Calculated properties

formula  space group  case  theory  E<sub>vac</sub> − E<sub>VBM</sub> [eV]
(010)-oriented Ba<sub>2</sub>InPbP surface  P2<sub>1</sub>/m  thickness t = 9.5 Å  BEEF-vdW  3.42
(100)-oriented RbMgSb surface  P4/nmm  thickness t = 7.3 Å  HSE06  3.78